Calculated properties

## pristine TiN(100), reaction [C4H10N]* + MoCl5 → Cl* + [C4H10N]MoCl4 at a full inhibitor layer of butylamine (bound by BuNH2 → C4H10N* + ½ H2; 5.6 per nm²), lateral cell area 1.78 nm², under 10 Pa of gas
transition-state theory on r²SCAN+rVV10 results
remark: not checked against measurements; from a constrained structure, not a true saddle; in the adsorbed product the ligand only bridges to the surface; the top may be a constrained point on the way into the layer; with estimated vibrations
lg(k_rev/s⁻¹), T = 400 °C: 8.0

## bare Mo(110), reaction MoO2(acac)2 → MoO(acac)2* + O* (MoO2(acac)2 = bis(acetylacetonato)dioxomolybdenum) at a full inhibitor layer of acetic acid (bound by AcOH → C2H3O* + O* + ½ H2; 3.9 per nm²), 1.54 nm² cell, gas at 10 Pa
transition-state theory on optB88-vdW//r²SCAN+rVV10 results
remark: not checked against measurements; other bonds change too; with estimated vibrations
lg(k_rev/s⁻¹), T = 250 °C: 5.2

## bare W(110) surface, reaction Hf(NMe2)4 → C8H23HfN4* + H* (by C-H scission; Hf(NMe2)4 = tetrakis(dimethylamido)hafnium) at a full inhibitor layer of isopropanol (bound by iPrOH → C3H7O* + ½ H2; 4.0 per nm²), lateral cell area 1.48 nm², under 10 Pa of gas
transition-state theory on r²SCAN+rVV10 results
remark: not checked against measurements; other bonds change too; with estimated vibrations
lg(k_rev/s⁻¹), T = 250 °C: -0.3

## bare Ru(0001), reaction Ru(acac)2(CO)2 → C12H13O6Ru* + H* (by C-H scission; Ru(acac)2(CO)2 = bis(acetylacetonato)dicarbonylruthenium), 1.57 nm² cell, gas at 10 Pa
transition-state theory on rev-vdW-DF2//r²SCAN+rVV10 results
remark: this method missed its lab check on sticking probabilities; with estimated vibrations
lg(k_rev/s⁻¹), T = 250 °C: 3.5
base-10 logarithm of the reactive sticking coefficient, 250 °C: 0.0

## bare Cu(111), reaction HfCp(NMe2)3 → C11H22HfN3* + H* (by C-H scission; HfCp(NMe2)3 = (cyclopentadienyl)tris(dimethylamido)hafnium) at a full inhibitor layer of 1,3-dimethylimidazol-2-ylidene (bound by IMe → C5H7N2* + ½ H2; 3.4 per nm²), 1.48 nm² cell, gas at 10 Pa
transition-state theory on rev-vdW-DF2//r²SCAN+rVV10 results
remark: not checked against measurements; a product has no bond to the surface, and might desorb; the inhibitors move aside, over an unknown barrier; with estimated vibrations
lg(k_rev/s⁻¹), T = 250 °C: 8.0

## a-HfO₂ (6.7 OH/nm²), reaction O-H* + Hf(MeCp)2Me(OMe) → O-Hf(MeCp)2Me* + MeOH (Hf(MeCp)2Me(OMe) = methoxo(methyl)bis(methylcyclopentadienyl)hafnium) at a full inhibitor layer of bis(dimethylamino)dimethylsilane (bound by SiMe2(NMe2)2 + H* → SiC4H12N* + C2H7N; 1.7 per nm²), lateral cell area 1.19 nm², under 10 Pa of gas
transition-state theory on r²SCAN+rVV10 results
remark: not checked against measurements; a product has no bond to the surface, and might desorb; a surface atom is drawn up, over an unknown barrier; from a constrained structure, not a true saddle; one patch of a glass that a learned potential made; with estimated vibrations
lg(k_rev/s⁻¹), T = 250 °C: 6.1

## a-Al₂O₃ (7.2 OH/nm²), reaction O-H* + HfCp2Me2 → O-Hf(C5H5)2Me* + CH4 (HfCp2Me2 = bis(cyclopentadienyl)dimethylhafnium), lateral cell area 1.11 nm², under 10 Pa of gas
transition-state theory on ωB97M-V//r²SCAN+rVV10 results
remark: r2SCAN+rVV10 missed its lab check on sticking probabilities; one patch of a glass that a learned potential made; the slab has a lower form
lg(k_rev/s⁻¹), T = 250 °C: -8.9
base-10 logarithm of the reactive sticking coefficient, 250 °C: -0.7

## amorphous Si₃N₄ surface with 4.3 NH₂ nm⁻² and 4.3 NH nm⁻², reaction N-H* + MoO2Cl2 → N-MoO2Cl* + HCl at a full inhibitor layer of 1,2,4-triazole (bound by triazole + NH2* → C2H2N3* + NH3; 3.4 per nm²), lateral cell area 1.16 nm², under 10 Pa of gas
transition-state theory on optB88-vdW//r²SCAN+rVV10 results
remark: not checked against measurements; its edge-sharing tetrahedra may be unusually reactive; one patch of a glass that a learned potential made; other bonds change too; the slab has a lower form; with estimated vibrations
lg(k_rev/s⁻¹), T = 400 °C: 8.6
activation energy from the local Arrhenius slope for gaseous product desorption at 400 °C: 0.75 eV
lg(k_des/s⁻¹) for gaseous product desorption, T = 400 °C: 9.9

## a-SiO₂ (4.1 OH/nm²), reaction OH* + pyrrole → NC4H4* + H2O, lateral cell area 1.45 nm², under 10 Pa of gas
transition-state theory on ωB97M-V//r²SCAN+rVV10 results
remark: r2SCAN+rVV10 missed its lab check on sticking probabilities; an approximate top, which may be no true saddle; one patch of a glass that a learned potential made; the slab has a lower form
lg(k_rev/s⁻¹), T = 250 °C: 7.7
base-10 logarithm of the reactive sticking coefficient, 250 °C: -13.2

## a-Ta₂O₅ (4.7 OH/nm²), reaction O-H* + Hf(NMe2)4 → O-Hf(NMe2)3* + HNMe2 (Hf(NMe2)4 = tetrakis(dimethylamido)hafnium) at a full inhibitor layer of trimethoxy(propyl)silane (bound by Si(nPr)(OMe)3 + H* → SiC5H13O2* + CH4O; 1.6 per nm²), less one molecule per cell,, lateral cell area 1.27 nm², under 10 Pa of gas
transition-state theory on r²SCAN+rVV10 results
remark: not checked against measurements; a higher saddle may lie on the way; an unconfirmed saddle; one patch of a glass that a learned potential made; the slab has a lower form; with estimated vibrations
lg(k_rev/s⁻¹), T = 250 °C: -1.0
base-10 logarithm of the reactive sticking coefficient, 250 °C: -0.7